reaction Al(Me-amd)Cl* → AlCl* + Me-amd* on Al-terminated NiAl(100), Me-amd: N,N'-dimethylacetamidinate
functional: harmonic transition-state theory on r²SCAN+rVV10//rev-vdW-DF2
remark: the same calculation in rev-vdW-DF2 missed its lab check on barriers; a lower minimum than the products' lies just after the saddle
log10 of the reverse rate constant in s⁻¹ at 300 °C, per site at unit coverages: 6.1

SiH3CH3 on Si-terminated C54 TiSi2(111) with 17.6 preadsorbed Ti atoms per nm², 1.36 nm² cell
functional: RPBE//rev-vdW-DF2
remark: the same calculation in rev-vdW-DF2 missed its lab check on clean surfaces; the program warned about an electronic state; an adsorbed state may be short-lived; it may split as it lands; it binds differently on the clean surface
adsorption energy difference from the bare surface (positive if weaker): -1.59 eV

elementary step CH3CH2OH* → CH3CHOH* + H* on PF3-covered Ru(0001) with 2.9 preadsorbed PF3 per nm², 1.02 nm² cell
functional: rev-vdW-DF2
remark: this method missed its lab check on clean surfaces' barriers; any barrier to entering the layer is left out
apparent activation barrier, referenced to the gas-phase reactant: -0.32 eV

aluminium antimonide, C-for-Sb substitution (C_Sb), charge -1
functional: r²SCAN + T-matrix
remark: not checked against measurements; the defect's scattering is probably a little low; a charged defect's resonance can depend on the cell's size
f_res,min from the phonon scattering phase shifts, sharp or broad resonance: 3.1 THz

a-In-Ga-O (cation ratio In:Ga = 1:2), O atom (bonded to 3 In; to 4 In without the defect; 3.12 Å from the defect) at interstitial H (charge -1; as a hydroxyl; nearest metals Ga at 2.5 Å, In at 2.7 Å, Ga at 3.1 Å, In at 3.2 Å and Ga at 3.2 Å)
functional: HSE06 on r²SCAN geometries
remark: such values missed their lab check; a learned potential made the glass; the structure isn't a minimum in HSE06; metals trap two of the electrons, and in HSE06 such forms are almost never as stable as charge +1; includes a lasting rearrangement of the glass
¹⁷O quadrupole coupling constant (C_Q): 5.53 MHz

non-crystalline In–Ga–Zn oxide with [In]:[Ga]:[Zn] = 1:4:1, H atom (neighbours Ga at 1.56 Å (which has 4 O); nearest O at 2.58 and 2.62 Å) at interstitial H (charge -1; as H on metal; nearest metals Ga at 1.6 Å, Zn at 2.7 Å, Ga at 3.1 Å, Ga at 3.2 Å and Zn at 3.3 Å)
functional: LAK on r²SCAN geometries
remark: such values missed their lab check, which had only other elements; a learned potential made the glass; usually not the lowest form at this charge
²H quadrupolar coupling constant (C_Q): 0.077 MHz
asymmetry parameter of the nuclear quadrupole interaction: 0.03

hydroxylated anatase TiO2(001), with 4.7 terminal OH per nm², Mg atom (in C5H5Mg; bonded to 5 C, and to 3 O of the surface) of the adsorbed product of the step O-H* + MgCp2 → O-Mg(C5H5)* + CpH, coverage 0.78 per nm²
functional: HSE06 ΔSCF on r²SCAN+rVV10 geometries
remark: its lab check passed, but had no case like this; the real surface's full reconstruction is left out; its calibration, in a metal, may not carry over; the product may have lower forms
binding energy Eb of the magnesium 2p3/2 level with respect to the vacuum level of the surface without adsorbates (calibrated to one measured line): 55.64 eV

amorphous In-Ga oxide (In:Ga = 1:5), Ga atom (with a share of the trapped electrons; neighbours O at 1.87, 1.91 and 1.94 Å; nearest metal Ga at 2.47 Å; 1.45 Å from the defect) at an O vacancy (charge 0; the missing O was bonded to 3 Ga; nearest metals Ga at 1.4 Å, Ga at 1.7 Å, Ga at 2.1 Å, Ga at 3.1 Å and Ga at 3.6 Å)
functional: LAK on r²SCAN geometries
remark: such values missed their lab check; a learned potential made the glass
NQCC C_Q for Ga-71: -21.9 MHz
asymmetry parameter of the nuclear quadrupole interaction: 0.81

one adsorbed Ti atom on an Os(0001) substrate
functional: RPBE
remark: the same calculation in r2SCAN+rVV10 missed its lab check on metal adatoms
adatom adsorption energy E_ads (gas-phase atom as zero, negative if bound): -5.772 eV

one C atom on suspended h-BN monolayer with 6 O atoms substituted at the rim of a four-atom vacancy made of one N and its three neighbours, where it lands
functional: r²SCAN+rVV10
remark: bonds of the sheet break open; the atom pulls one of the sheet's from its place
distance along the surface normal from the sheet mid-plane: 0.34 Å
net atomic charge of C from Bader analysis: -0.27 e
local moment of C in the PAW sphere: 0.00 μB
smallest separation between the guest carbon and any oxygen atom of the host sheet: 1.24 Å
smallest separation between the guest carbon and any boron atom of the host sheet: 1.58 Å
max. atomic displacement (sheet): 2.07 Å

bixbyite indium sesquioxide (Ia-3), Al-for-In substitution next to a Ga-for-In substitution (Al_In–Ga_In), charge +1, spin 1/2, on the In site with 6 O at a mean 2.18 Å and the In site with 6 O at a mean 2.19 Å, about C1 symmetry, nucleus: Al with 6 O at 1.91 to 2.05 Å, part of the defect, 1.96 Å from the atom with the most spin
functional: DD-PBE0 on HSE06 geometries
²⁷Al quadrupolar coupling constant: 3.80 MHz
site spin magnetisation (Voronoi-cell integration): -0.009 electrons

zinc-blende InP (F-43m), P on In's site next to P on In's site, charge +1, spin 1/2, about C1 symmetry, nucleus: P with 3 In at 2.55 to 2.56 Å and 1 P at 2.63 Å, with the most spin
functional: PBEsol on HSE06 geometries
remark: this charge is never the stable one
site spin magnetisation (Voronoi-cell integration): 0.268 electrons

MgZn7Se8 (F-43m), Bi on Se's site, an ordered alloy, on the 16e site with 4 Zn neighbours at a mean 2.47 Å
functional: HSE06
remark: not checked against measurements
ZPL energy for hole capture by the -1 charge state: 1.30 eV
Franck–Condon relaxation energy on hole trapping by the -1 charge state: 0.33 eV
mean energy of the phonons coupled to hole capture by a centre of charge -1: 22 meV
lower-bound estimate of the Huang–Rhys parameter S for hole trapping in charge state -1: 14.8
ΔEb (classical, nonradiative hole capture, q = -1): 0.71 eV
emission maximum assuming radiative hole capture by a center of charge -1: 0.97 eV

overall reaction WCl5(g) + (9/2) SiH3N(CH3)2(g) = WSi2(s) + (9/2) HN(CH3)2(g) + (5/2) SiCl2(g) + (9/2) H2(g)
functional: CCSD(T) with measured sublimation enthalpies and rev-vdW-DF2's formation energy of the solid
ΔHr at 298 K: -0.14 eV

Mo(110), with half a layer of O in threefold hollows (2×1), one impact of a neutral 25 eV Ar atom, incident along the normal, aimed at a point 0.1 Å from the middle of the widest gap between the top atoms, on a line that passes 1.57 Å from Mo 0.1 Å below the top and 1.60 Å from Mo 0.1 Å below the top, slab at 0 K, depths below the host's highest atom, negative above it
functional: r²SCAN molecular dynamics
remark: one trajectory, not a mean
increase in potential energy at t = 35.7 fs: 16.14 eV
increase in potential energy at t = 68 fs: 14.61 eV
increase in potential energy at t = 119 fs: 17.31 eV
increase in potential energy at t = 137 fs: 16.77 eV
increase in potential energy at t = 155 fs: 14.79 eV
increase in potential energy at t = 191 fs: 9.06 eV

the reaction Ti(CH3)Cl3* + H* → Ti(CH3)Cl2* + HCl* on Si/Ti-terminated Ti5Si3(0001)
functional: optB88-vdW//rev-vdW-DF2
remark: the same calculation in rev-vdW-DF2 missed its lab check; the program warned about an electronic state; probably too high; no saddle, and the path may rise further
activation energy along the proposed path, from separately adsorbed reactants: 3.51 eV

gaseous Ni(NMe2)2, name: bis(dimethylamido)nickel
functional: G0W0@ωB97X-D3(BJ)//ωB97X-D3(BJ)
remark: not checked against measurements; a ground state's spin is unsure
ionization energy of occupied level 25, counted from the highest, degenerate levels grouped: 15.8 eV
ionization energy of occupied level 26, counted from the highest, degenerate levels grouped: 15.9 eV
ionization energy of occupied level 27, counted from the highest, degenerate levels grouped: 19.7 eV
ionization energy of occupied level 28, counted from the highest, degenerate levels grouped: 19.9 eV
ionization energy of occupied level 29, counted from the highest, degenerate levels grouped: 22.6 eV
ionization energy of occupied level 30, counted from the highest, degenerate levels grouped: 27.0 eV

a parallel bilayer of MoS2 sliding from AbA BcB to AbA CaC stacking, at +4% biaxial strain, sites lettered from the bottom, anions in capitals
functional: optB86b-vdW
remark: not checked against measurements
maximum interlayer shear stress: 514 MPa

amorphous Ga-Zn oxide (Ga:Zn = 1:5), O atom (bonded to 4 Zn; 3.17 Å from the defect) at an O vacancy (charge +2; the missing O was bonded to 1 Ga and 2 Zn; nearest metals Zn at 2.2 Å, Zn at 2.3 Å, Ga at 2.7 Å, Ga at 3.1 Å and Zn at 3.3 Å)
functional: r²SCAN
remark: not checked against measurements; a learned potential made the glass; includes a lasting rearrangement of the glass; without the cell's charged background, about 0.2 eV higher per unit of positive charge; with the core hole its sign may differ
O 1s binding energy shift without final-state effects, relative to the O average in the defect-free film: 0.95 eV
O 1s BE shift (initial state only, same atom, defective minus pristine): 0.28 eV

bare Ag(111), ordered monolayer of the alkyne C6H10 (R-C≡CH → RCC* + ½ H2, R = butyl), 4.63 molecules per nm², 1 per cell
functional: r²SCAN+rVV10 on rev-vdW-DF2 geometries
remark: this kind of calculation missed its lab check; such changes were mostly too negative
work function shift ΔΦ on coating: -1.59 eV

α-cristobalite SiO2(101) with 4.9 single silanols per nm², band of the O-H stretch of weakly hydrogen-bonded OH bonded to Si (the higher in wavenumber of 2 such; 2 modes per cell) at the reacting site before the step O-H* + Si(nPr)(OMe)3 → O-Si(OMe)3* + C3H8, 1.6 nm² cell
functional: GGA-PBEsol
remark: such values missed their lab check in r2SCAN+rVV10
mean harmonic wavenumber weighted by IR intensity: 3589 cm-1

the reaction SiCl2I2* → SiClI2* + Cl* on Sc/Si-terminated ScSi(010) (axes c < a < b)
functional: harmonic transition-state theory on optB88-vdW//rev-vdW-DF2
remark: the same calculation in rev-vdW-DF2 missed its lab check on barriers; a lower path, on which other bonds change too, may exist; it probably has a faster way to split; only an estimate, as no saddle converged; a reactant or product has no intact minimum
log10 of the reverse rate constant in s⁻¹ at 300 °C, per site at unit coverages: -23.2

AlI3 on Al/Sc-terminated Al3Sc(111) with 7.7 preadsorbed Br atoms/nm², 1.16 nm² cell
functional: optB88-vdW//rev-vdW-DF2
remark: the same calculation in rev-vdW-DF2 missed its lab check on clean surfaces; it binds differently on the clean surface
adsorption energy difference from the bare surface (positive if weaker): 1.69 eV

reconstructed amorphous InGaZnO4 with OH, plus 0.9 HCl per nm², recoil ejection of Cl from the surface, kick along the outward normal to the Cl atom, which has 1 Cl-In bond to the surface and is outermost, 1.16 nm² cell at 0 K
functional: r²SCAN
remark: a learned potential made the glass
initial length of the Cl–In bond to the surface: 2.41 Å
QTAIM charge of the kicked Cl atom prior to the kick: -0.66 e
pre-recoil average Bader net charge of the indium atoms bonded to it: 1.89 e

Ge(100)-(2×1), with one OH and one H on each dimer, and every OH on the same side of the row, N atom (in C8H24N4Ta; bonded to 2 C and Ta; one of 4 alike) of the adsorbed product of the step O-H* + Ta(NMe2)5 → O-Ta(NMe2)4* + HNMe2, coverage 0.78 per nm²
functional: HSE06 ΔSCF on r²SCAN+rVV10 geometries
remark: its lab check passed, but had no case like this; the product may have lower forms
binding energy Eb of the nitrogen 1s level with respect to the vacuum level of the surface without adsorbates (calibrated to one measured line): 402.56 eV

CH3CH2I(ads) → CH3CHI(ads) + H(ads) on the Ni(111) surface
functional: harmonic transition-state theory on r²SCAN+rVV10//rev-vdW-DF2
remark: the same calculation in rev-vdW-DF2 missed its lab check on barriers; the path may rise further; only an estimate, as no saddle converged; a reactant or product has no intact minimum; further bonds break past the saddle
log10 kf(200 °C) in s⁻¹: 9.3
log10 kf(300 °C) in s⁻¹: 9.7
log10 kf(400 °C) in s⁻¹: 9.9
log10 of the probability of reaction per surface impingement from the gas at 300 °C: 0.0

Si(111), with one OH on each top Si atom, ordered monolayer of the aminosilane C22H49NSi (O-H* + R-SiMe2(NMe2) → O-SiMe2R* + HNMe2, R = octadecyl)
functional: r²SCAN+rVV10 on rev-vdW-DF2 geometries
remark: not checked against measurements; a small difference, which magnifies errors
grafting energy per additional molecule between grafting densities of 2.23 and 2.61 nm⁻² (negative = favourable): -2.7 eV
grafting energy per additional molecule between grafting densities of 2.61 and 3.13 nm⁻² (negative = favourable): 0.0 eV

zinc-blende GaAs (F-43m), N on As's site next to Se on As's site, charge 0, spin 1/2, about Cs symmetry, nucleus: Ga with 4 As at 2.45 to 2.47 Å, 4.31 Å from the atom with the most spin, mean of 2 alike
functional: DD-PBE0 on HSE06 geometries
remark: this charge is never the stable one; the cell is far too small for this state; rough, as it's sensitive to the k-mesh; the isotropic part lacks core polarization
isotropic hyperfine parameter a(⁶⁹Ga): 185 MHz
axial hyperfine coupling constant b of ⁶⁹Ga (with A∥ = a + 2b): 2.92 MHz

Si0.5Ge0.5(100), with OH on each dimer's Si and H on its Ge, on alternate sides of the row, etch step (*GeH)(*Si)2Si(OH) + HF(g) + H2O(g) → (*GeH)(*Si)SiF(OH) + *SiH + H2O(g) (HF breaking the Si-Si back bond, with H2O as the proton's relay), at the Si that starts bonded to O at 1.66, Si at 2.35, Si at 2.36 and Ge at 2.47 Å, whose 2.35 Å bond breaks, 1.22 nm² cell
functional: rev-vdW-DF2//r²SCAN+rVV10
remark: not checked against measurements; one random arrangement of the alloy; other bonds change too
E_rxn (non-interacting products minus non-interacting reactants): -0.63 eV
reaction energy before product desorption (relative to isolated reactants): -1.07 eV

beta-Si3N4 (P63/m), B on Si's site, neutral, 1 unpaired electron, averaged over directions
functional: HSE06 (partly with r²SCAN force constants) + T-matrix and Boltzmann transport
remark: the same calculation in r2SCAN missed its lab check; leaves out scattering by the defect's spin or reorientation; this method makes the pure crystal's conductivity far too high; a defect's relative effect may be much too large
number density of defects degrading the 300 K lattice thermal conductivity by 10%: 2.3e+19 per cm³
number density of defects degrading the 300 K lattice thermal conductivity by 50%: 4.3e+20 per cm³

rutile SnO2 (P42/mnm), Re on Sn's site, net spin 1 μB at charge +2 and 2 μB at charge +1
functional: r²SCAN
remark: such values missed their lab check
ΔE_rel at q = +2, initial geometry q = +1: 0.74 eV
S (q = +2, from the q = +1 geometry): 13
ħω_eff, charge state q = +2, along the +2/+1 configuration coordinate: 49 meV
ΔE_rel at q = +1, initial geometry q = +2: 0.73 eV
S (q = +1, from the q = +2 geometry): 13
ħω_eff, charge state q = +1, along the +2/+1 configuration coordinate: 48 meV

isolated Bi adatom at the B-type step (triangular microfacet) on Pt(111)
functional: RPBE
remark: the program warned about an electronic state
adatom energy at the step bottom relative to the terrace: -0.324 eV